DFT results

Within sX-LDA, F<sub>4</sub>Ra<sub>4</sub>SeTe (Cmmm) is found to have a cell volume per atom of 26 Å3/atom.

Within PET-OMat-S (machine-learned potential), As<sub>3</sub>Ga<sub>6</sub>PSb<sub>2</sub> (P-4m2) is found to have a direction-averaged lattice contribution to the thermal conductivity at 300 K of 15.94 W/m-K, a κ<sub>L</sub> perpendicular to c at 300 K of 17.81 W/m-K, a lattice thermal conductivity κ<sub>L</sub> along c at 300 K of 12.19 W/m-K and an average κ<sub>L</sub> at 300 K (isotopically pure) of 16.19 W/m-K.

C<sub>2</sub>NbV<sub>2</sub> (R-3m) was studied in PBEsol, where its cell volume per atom equals 11 Å3/atom.

LaLiMgPd<sub>2</sub> (I-4m2) (+1.6% uniaxial strain parallel to [100]) was studied in r2SCAN, where its DOS within ~0.2 eV of E<sub>F</sub> equals 0.462 states/eV per atom, its E<sub>strain</sub> equals 1.009 meV atom⁻¹ and its stress along the uniaxial loading direction (positive for tension) equals 1.016 GPa.

ReTa<sub>5</sub> (P4/mmm) was studied in MS-PBEl, where its theoretical E<sub>gap</sub> equals 0.0 eV.

Br<sub>6</sub>Cs<sub>2</sub>MnSr (Fm-3m) was studied in PBEsol+SOC, where its theoretical E<sub>gap</sub> equals 2.2 eV.

Within AM05, C<sub>4</sub>Ti<sub>3</sub>W (P-6m2) is found to have a cell volume per atom of 10 Å3/atom.

AgSbSn (P3m1) was studied in HSE06, where its theoretical E<sub>gap</sub> equals 0.0 eV.

Hf<sub>3</sub>N<sub>4</sub>Se<sub>2</sub>Zr (Cm) was studied in r2SCAN, where its formation energy equals -1.9 eV atom⁻¹.

Within SevenNet-0 (machine-learned potential), AsCMgSc<sub>2</sub> (P4/mmm) is found to have a stiffness matrix element C44 of 19.13 GPa, an isotropic Poisson ratio (VRH) of 0.371, a v<sub>L</sub> (polycrystal) of 5.780 km s⁻¹, a v<sub>t</sub> (polycrystal) of 2.621 km s⁻¹ and a Debye temperature Θ<sub>D</sub> from the average sound velocity of 342.3 K.

Within r2SCAN, Hg<sub>2</sub>S<sub>4</sub>SnZn (I-42m) is found to have a theoretical E<sub>gap</sub> of 0.6 eV.

Within PBEsol, Pd2PtSn (P4/mmm) (-4.5% biaxial strain in the (001) plane) is found to have a minimum optical phonon frequency ω<sub>min</sub> at the Γ point (imaginary modes negative) of 83.40 1/cm.

Ga<sub>3</sub>InSe<sub>2</sub>Te<sub>2</sub> (R3m) was studied in PBEsol+D3(BJ) (remark: doubtful: it includes the strain energy of another functional's geometry), where its formation energy equals -0.3 eV atom⁻¹.

Ga<sub>6</sub>HfTi (P4/mmm) was studied in PBEsol, where its minimum optical phonon frequency ω<sub>min</sub> at the Γ point (imaginary modes negative) equals 76.95 1/cm, its ρ<sub>ab</sub> (phonon-limited, 300 K) equals 18.05 micro-ohm cm, its phonon resistivity ρ<sub>ph</sub> parallel to c at T = 300 K equals 17.93 micro-ohm cm, its electron-phonon coupling constant λ equals 0.755 and its electron mean free path at 300 K equals 5.168 nm.

Within HSE06, Al<sub>3</sub>IrRh<sub>2</sub>Ru<sub>3</sub>Ti<sub>3</sub> (Imm2) is found to have a hole effective mass (harmonic mean over directions) of 0.179 m_0, a G<sub>Hill</sub> of 154.8 GPa, an E<sub>Hill</sub> of 382.8 GPa, a highest zone-center phonon frequency of the computed cell of 381.1 1/cm, a mixing energy relative to TiRuRhAl and TiRuIrAl in the F-43m structure of 0.445 meV atom⁻¹ and an isotropic Poisson ratio (VRH) of 0.236.

Within HSEsol, C<sub>6</sub>SiSn (P3m1) is found to have a theoretical E<sub>gap</sub> of 0.0 eV.

F<sub>2</sub>Ga<sub>2</sub>MoO<sub>8</sub>W (P-4m2) (-0.8% uniaxial strain parallel to [100]) was studied in PBEsol, where its E<sub>strain</sub> equals 0.476 meV atom⁻¹ and its stress along the uniaxial loading direction (positive for tension) equals -1.446 GPa.

Co<sub>2</sub>LaMgP<sub>2</sub> (P-3m1) was studied in HSEsol (remark: without LO-TO splitting), where its highest optical phonon frequency at Γ equals 422 1/cm.

Within BEEF-vdW, Ca3Li2Al (P4/mmm) is found to have a formation energy of -0.1 eV atom⁻¹.

CoGeNi<sub>2</sub>PtSi (P4mm) was studied in HSEsol, where its theoretical E<sub>gap</sub> equals 0.0 eV.

LaTiBiO6 (P312) was studied in TASK, where its theoretical E<sub>gap</sub> equals 2.8 eV.

Within r2SCAN, GaAl2N3 (P-3m1) (+3.6% shear strain between [0001] and [1-100]) (remark: without LO-TO splitting) is found to have a highest optical phonon frequency at Γ of 797 1/cm.

Within LDA+SOC, Co<sub>2</sub>Si (P-62m) is found to have a theoretical E<sub>gap</sub> of 0.0 eV. Measurements on Co2Si (Pnma) find a band gap of 0 eV (metallic, no gap).

FeNi<sub>5</sub> (Cmmm) (cell parameters taken from PdNi<sub>5</sub>) was studied in r2SCAN (remark: without LO-TO splitting), where its highest optical phonon frequency at Γ equals 257 1/cm.

Within PBEsol, Ag<sub>2</sub>Au (C2/m) (-0.75% isotropic strain within the (001) plane) is found to have a DOS within ~0.2 eV of E<sub>F</sub> of 0.262 states/eV per atom, an E<sub>strain</sub> of 0.860 meV atom⁻¹ and a half-trace of the in-plane stress tensor (compression negative) of -1.204 GPa.

Within PET-OMat-S (machine-learned potential), Ni<sub>2</sub>P (Fm-3m) is found to have a minimum optical phonon frequency ω<sub>min</sub> at the Γ point (imaginary modes negative) of 228.8 1/cm.

AlAs<sub>3</sub>Ga<sub>4</sub>N<sub>2</sub> (R3m) was studied in PET-OMAD-S (machine-learned potential), where its minimum optical phonon frequency ω<sub>min</sub> at the Γ point (imaginary modes negative) equals 42.97 1/cm.

Pd<sub>7</sub>Ti (Fm-3m) was studied in PBEsol, where its cell volume per atom equals 15 Å3/atom.

B<sub>2</sub>O<sub>5</sub>SrZn (C2) was studied in PBEsol, where its cell volume per atom equals 12 Å3/atom.

Within PET-OMAD-S (machine-learned potential), wurtzite InSb (-3% isotropic strain within the (0001) plane) is found to have an E<sub>strain</sub> of 16.86 meV atom⁻¹ and a half-trace of the in-plane stress tensor (compression negative) of -2.779 GPa.

NiAs-type MgSe (P6<sub>3</sub>/mmc) was studied in r2SCAN, where its cell volume per atom equals 20 Å3/atom.

Within optPBE-vdW, TaAu3Al2 (P4/mmm) (remark: without LO-TO splitting) is found to have a highest optical phonon frequency at Γ of 242 1/cm.